[PBEsol on r2SCAN geometries] Ni3Si (space group Pm-3m), dissolved K, rich limits set by the pure elements or spontaneous vacancies, ignoring other compounds (remark: the same calculation in r2SCAN missed its lab check; this route is in doubt): activation energy for Ni-vacancy-mediated diffusion at equilibrium under Ni-rich conditions, referenced to the most stable site = 4.14 eV, equilibrium activation energy Q for diffusion via Ni vacancies in the Si-rich limit, measured from its lowest-energy site = 1.51 eV
[RPBE on r2SCAN geometries] dinickel silicide (space group Pnma, No. 62), Bi dissolved, rich limits set by the pure elements or spontaneous vacancies, ignoring other compounds (remark: the same calculation in r2SCAN missed its lab check; this route is in doubt): activation energy for Ni-vacancy-mediated diffusion at equilibrium under Ni-rich conditions, referenced to the most stable site = 4.98 eV, equilibrium activation energy Q for diffusion via Ni vacancies in the Si-rich limit, measured from its lowest-energy site = 1.90 eV